GdCo2IrPt2 in Imma by HISS (remark: doubtful) => atomic volume 17.2 Å³ per atom
CuGaAl in P4/nmm, #129 by TPSS => atomic volume 15.8 Å³ per atom